First-principles data

Calculations on the V_O defect in polar orthorhombic HfO2 (Pca2_1) (at the O site with 4 Hf neighbors (average distance 2.18 Å), spin moment 0 μB in the +2 charge state and 1 μB in the +1 charge state, with the +1 charge state in a metastable structure) with HSE06 (remark: such values missed their lab check) yield a relaxation energy in charge state +2, from the equilibrium geometry of charge state +1 of 1.40 eV, a SHR in charge state +2, from the geometry of charge state +1 of 65, an effective phonon energy ħΩ in charge state +2, along the +2/+1 configuration coordinate of 18 meV, a relaxation energy in charge state +1, from the equilibrium geometry of charge state +2 of 1.48 eV, a SHR in charge state +1, from the geometry of charge state +2 of 62 and an effective phonon energy ħΩ in charge state +1, along the +2/+1 configuration coordinate of 21 meV.